{"formula": "wurtzite GaN with Sc on 25% of the cation sites", "case": "(0001) film at 0% biaxial strain, one quasi-random Ga36Sc12N48 cell, lowest unconstrained path found for polarization reversal in 48 formula units", "xc": "DFT-LDA", "remark": "not checked against measurements", "activation barrier for ferroelectric switching [meV per formula unit]": 96.2}
{"formula": "the gas-phase dissociative electron attachment e⁻ + ZrCl3(NH2) → ZrCl2(NH2)⁻ + Cl", "xc": "B2GP-PLYP-D3(BJ)//ωB97X-D3(BJ)", "remark": "not checked against measurements", "thermochemical threshold Eth(0 K) [eV]": 4.10}
{"formula": "in-plane Se divacancy in free-standing puckered monolayer SnSe", "xc": "rev-vdW-DF2", "stable charge state at midgap Fermi level [e]": 0.00}
{"formula": "amorphous 1:1:2 indium-gallium-zinc oxide", "case": "In atom (neighbours O at 2.17, 2.24, 2.27, 2.31 and 2.37 Å; H at 1.76 Å; nearest metal In at 3.33 Å; 1.76 Å from the defect) at an O vacancy holding two H (charge 0; as two H on metals; the missing O was bonded to 2 In and 2 Zn; nearest metals Zn at 1.8 Å, In at 2.2 Å, In at 2.4 Å, Zn at 3.0 Å and Ga at 3.4 Å)", "xc": "r2SCAN meta-GGA", "remark": "not checked against measurements; a learned potential made the glass; with the core hole its sign may differ", "initial-state In 1s core-level shift (CLS) from the mean In binding energy in the defect-free film [eV]": 0.30, "initial-state In 1s core-level binding energy shift relative to the same atom in the defect-free structure [eV]": -0.09}
{"formula": "gaseous CH2FO⁺", "case": "rearranged, cation of: fluoromethoxy radical", "xc": "ωB97M-V//ωB97X-D3(BJ)", "ground-state multiplicity": 1}
{"formula": "gas-phase dissociative electron attachment e⁻ + IrCp(C2H4)2 → Ir(C2H4)2⁻ + Cp", "xc": "B2GP-PLYP-D3(BJ)//ωB97X-D3(BJ)", "remark": "not checked against measurements", "thermochemical threshold Eth(0 K) [eV]": 3.09}
{"formula": "amorphous 1:3:6 indium-gallium-zinc oxide", "case": "O atom (bonded to 2 Ga; 3.89 Å from the defect) at an O vacancy (charge +2; the missing O was bonded to 1 Ga and 2 Zn; nearest metals Ga at 1.8 Å, Zn at 2.6 Å, Zn at 3.0 Å, Zn at 3.3 Å and Zn at 3.5 Å)", "xc": "r2SCAN meta-GGA", "remark": "such values missed their lab check; a learned potential made the glass; includes a lasting rearrangement of the glass", "¹⁷O quadrupolar coupling constant C_Q [MHz]": -5.22, "EFG tensor asymmetry": 0.80}
{"formula": "amorphous 2:2:1 indium-gallium-zinc oxide", "case": "O atom (bonded to 2 In, 1 Ga and 1 Zn at 1.92 to 2.28 Å), defect-free, melt-quenched sample 1", "xc": "HSE06 on r²SCAN geometries", "remark": "such values missed their lab check; a learned potential made the glass", "¹⁷O quadrupolar coupling constant C_Q [MHz]": 3.75}